{"formula": "perovskite BaZrO3 with 2 La for Ba and 1 Ba vacancy in 8 formula units", "case": "lowest arrangement found, stress-free, space group Pm, pseudocubic axes a ≤ b ≤ c", "xc": "r2SCAN+rVV10", "remark": "not checked against measurements; the cell is polar, so this may be a frozen ferroelectric's response; includes local shifts around the defects", "ionic polarization calculated from formal charges [μC/cm²]": 5.5}
{"formula": "Al-doped rutile TiO2 with 1 Al replacing Ti and 1 interstitial H per 8 formula units", "case": "lowest arrangement found, (101) film clamped to the lattice of RuO2, space group P1, the ideal rutile cell's axes", "xc": "DFT-LDA", "remark": "not checked against measurements; for one orientation of the dopants; the film keeps a shear from its dopants' order; undoped rutile TiO2 comes out much too soft; includes local shifts around the defects", "ionic polarization calculated from formal charges [μC/cm²]": 7.4}
{"formula": "B-doped rutile TiO2 with 1 B replacing Ti and 1 interstitial H per 16 formula units", "case": "lowest arrangement found, stress-free, space group P1, the ideal rutile cell's axes a ≤ b", "xc": "DFT-LDA", "remark": "not checked against measurements; the rutile cell can't hold a distortion that may lower it; the cell is polar, so this may be a frozen ferroelectric's response; undoped rutile TiO2 comes out much too soft; includes local shifts around the defects", "ionic polarization calculated from formal charges [μC/cm²]": 20.2}
{"formula": "8-formula-unit BaTiO3 perovskite supercell with 1 Na substituted for Ba and 1 Nb for Ti", "case": "one quasi-random cell, stress-free, space group R3m, pseudocubic axes a ≤ b ≤ c", "xc": "r2SCAN+rVV10", "remark": "not checked against measurements; the cell is polar, so this may be a frozen ferroelectric's response; includes local shifts around the defects", "ionic polarization calculated from formal charges [μC/cm²]": 21.5}
{"formula": "perovskite KTaO3 with 4 Nb for Ta in 8 formula units", "case": "one quasi-random cell, stress-free, space group Cc, pseudocubic axes a ≤ b ≤ c", "xc": "r2SCAN+rVV10", "remark": "not checked against measurements; the cell is polar, so this may be a frozen ferroelectric's response; the soft mode is very sensitive to the pseudopotentials; includes local shifts around the defects", "ionic polarization calculated from formal charges [μC/cm²]": 15.0}
{"formula": "Ruddlesden-Popper Sr5Ti4O13 with 2 Ti replaced by Zr per 2 formula units", "case": "lowest arrangement found, stress-free, space group Cc, the ideal Ruddlesden-Popper cell's axes a ≤ b", "xc": "DFT-LDA", "remark": "not checked against measurements; the cell is polar, so this may be a frozen ferroelectric's response; includes local shifts around the defects", "ionic polarization calculated from formal charges [μC/cm²]": 2.7}
{"formula": "8-formula-unit SrTiO3 perovskite supercell with 1 Nd substituted for Sr and 1 Al for Ti", "case": "one quasi-random cell, stress-free, space group P1, pseudocubic axes a ≤ b ≤ c", "xc": "r2SCAN+rVV10", "remark": "not checked against measurements; the cell is polar, so this may be a frozen ferroelectric's response; omits the quantum motion that keeps real SrTiO3 non-polar; includes local shifts around the defects", "ionic polarization calculated from formal charges [μC/cm²]": 4.5}
{"formula": "Ruddlesden-Popper Sr5Ti4O13 with 2 Ti replaced by Sn per 2 formula units", "case": "lowest arrangement found, stress-free, space group Cc, the ideal Ruddlesden-Popper cell's axes a ≤ b", "xc": "DFT-LDA", "remark": "not checked against measurements; functionals disagree on whether it's polar; the cell is polar, so this may be a frozen ferroelectric's response; includes local shifts around the defects", "ionic polarization calculated from formal charges [μC/cm²]": 1.3}